First-principles data

Formula; Symmetry; System; Method; Remark; Result
TiBr₄ on a distorted clean cubic TaN(100) surface; -; intact molecule, surface coverage 0.65 nm^-2; r²SCAN+rVV10; "the thin slab distorts; the surface is metastable, as it has a lower form"; "total Bader charge summed over the adsorbate atoms, net of nuclear charge -0.97 e; work function shift upon adsorption 0.55 eV"
Ru(0001) (clean surface); -; "reaction C4H7O* + H2 → butanal + H* at a full inhibitor layer of butanal (bound by butanal → C4H7O* + ½ H2; 3.8 per nm²), in-plane cell area 1.57 nm²"; rev-vdW-DF2//r²SCAN+rVV10; r2SCAN+rVV10 missed its lab check on layers' densities and losses; "transition-state energy relative to the separated reactants -0.15 eV; largest barrier from a minimum on the path itself 0.34 eV; reaction energy from the separated reactants to the adsorbed products -0.26 eV; ΔE, separated reactants → separated products 0.68 eV; reaction energy between isolated reactants and isolated products, surface annealed 0.52 eV; gaseous product desorption energy 0.94 eV"
gas-phase dissociative electron attachment e⁻ + Rh(MeCp) → Rh + MeCp⁻; -; -; r²SCAN-D4//ωB97X-D3(BJ); "not checked against measurements; a ground state's spin is unsure; an atom's spin-orbit lowering may be too small"; thermodynamic threshold (T = 0 K) 1.52 eV
the reaction Hdmap* → dmap* + H* on Ni-terminated δ-Ni2Si(100) (axes b < a < c); -; Hdmap: 1-dimethylamino-2-propanol, dmap: 1-dimethylamino-2-propoxide; optB88-vdW//rev-vdW-DF2; the same calculation in rev-vdW-DF2 missed its lab check; "forward activation barrier from the adsorbed reactant 0.93 eV; transition-state energy referenced to the vapour-phase reactant -0.94 eV"
pristine (-111) facet of monoclinic-phase ZrO₂; -; etch step PF3(g) → F (on 1 Zr) + PF2 (on 1 O and 2 Zr) (PF3 breaking its P-F bond), A_cell = 1.33 nm²; r²SCAN+rVV10; "the saddle covers only a later part of the step; charges from the smooth valence density"; "atoms-in-molecules charge on the reacting zirconium atom in the transition structure 2.71 e; atoms-in-molecules charge on the reacting oxygen atom in the transition structure -1.49 e; atoms-in-molecules charge on the reacting phosphorus atom in the transition structure 2.30 e; atoms-in-molecules charge on the reacting fluorine atom in the transition structure -0.74 e"
perovskite LaAlO3; -; (001) film at +1% biaxial strain, space group Imma; GGA-PBEsol; not checked against measurements; "total-energy difference (strained minus stress-free cell) 9.7 meV per formula unit; mean in-plane stress σ∥ (tension positive) 3.1 GPa"
zircon (ZrSiO₄); -; Mg_{Zr} defect; r²SCAN with HSE06 band edges + a polaron self-interaction correction; "a charge may not be stable; such peaks were too low in GaN"; vertical emission energy for radiative electron capture by the -1 state 3.80 eV
elementary step CH₃CCHC(CH₂)O* → CH₃CCHCCH₂* + O* at the Co/Si-terminated (100) surface of CoSi; -; -; rev-vdW-DF2; this method missed its lab check; forward activation barrier from the adsorbed reactant 0.87 eV
Al3 Sc1; Pm-3m; Na_{Al} defect; optB86b-vdW on r²SCAN geometries; not checked against measurements; solution energy of Na relative to bulk Na and bulk Al 1.64 eV
amorphous phase of In-Ga-Zn-O with 2:1:1 cation stoichiometry; -; "18 non-hydroxyl O atoms (those within 4 Å of the defect) at an O vacancy holding two H (charge +2; as one H on metal and a hydroxyl; the missing O was bonded to 2 Ga and 1 Zn; nearest metals Ga at 1.8 Å, Ga at 1.9 Å, Zn at 2.1 Å, Ga at 2.5 Å and Ga at 3.7 Å)"; r²SCAN; "not checked against measurements; a learned potential made the glass; without the cell's charged background, about 0.2 eV higher per unit of positive charge"; average defect-induced change in the initial-state O 1s binding energy of the same atoms 0.17 eV
amorphous InGaZnO4 of low density (5.24 g/cm³); -; O atom (bonded to 1 Ga and 2 Zn at 1.82 to 1.96 Å), defect-free, quenched sample 7; LAK on r²SCAN geometries; "such values missed their lab check; a learned potential made the glass"; nuclear quadrupole coupling constant C_Q of ¹⁷O 3.36 MHz
2×1-reconstructed Si₀.₅Ge₀.₅(100) surface, one Cl per dimer atom; -; "etch step (*Ge)(*Si)SiCl2 + Cl2(g) → (*Si)SiCl3 + *GeCl (Cl2 breaking the Si-Ge back bond; once the site has reacted with 1 Cl2), 1.22 nm² slab cell"; rev-vdW-DF2//r²SCAN+rVV10; "not checked against measurements; includes the strain of a crowded layer; one random arrangement of the alloy"; "E_ads before reaction (negative = bound) -0.18 eV; E(product) − E(separated reactants) -1.65 eV"
gas-phase dissociation Rh(C5Me5) → Rh + C5Me5; -; -; B2GP-PLYP-D3(BJ)//ωB97X-D3(BJ); "not checked against measurements; a ground state's spin is unsure; an atom's spin-orbit lowering may be too small"; bond dissociation energy (BDE) at 0 K 3.11 eV
C1 W1; P-6m2; unsupported Ø 0.61 nm nanowire with [0001] axial orientation, made, 8 atoms/cell, cell formula W₄C₄, 300 K, I ∥ wire axis; RPBE on rescaled r²SCAN geometries; "not checked against measurements; partly reconstructed from the ideal cut; functionals differ widely on its moments"; "Sharvin conductance 4.32 G₀; Sharvin conductance per unit area 1.12 ×10¹⁵ S/m²; ballistic conductance per area normalized to the bulk value 4.91; conductivity ratio σ/σ_bulk assuming equal, constant relaxation times 7.91; relative contribution of the majority spin channel to the total ballistic conductance 57 %"
the reaction CH2C(CH2)N* → CH2CN* + CH2* on Si-terminated NiSi2(111); -; -; rev-vdW-DF2; not checked against measurements; reaction energy for separately adsorbed reactants and products 1.21 eV
V_O + H + F near the a-SiO₂/a-InGaZnO₄ interface (model 2); -; 1.7 Å from interface 1 on the amorphous SiO₂ side; HISS; "one site in one model; includes a wider rearrangement of the stack; the defect moves or rebonds away from this site; not checked against measurements"; "ΔE_pass vs. gas-phase H₂ and F₂ molecules, negative if exothermic, EF at the mid-gap of a-InGaZnO₄ -5.15 eV; passivation reaction energy (negative if exothermic) from HF (Fermi level at mid-gap of amorphous InGaZnO4) -2.11 eV"